Computed values

Task: estimate the PBE+D3(BJ) result for a neutral Pt-on-Se antisite (site 2 of 2) in Pt3S2Se4 in P-3m1 (36-atom cell).
Answer: electronic DOS in a window of about ±0.4 eV centered on the Fermi energy 0.208 states/eV per atom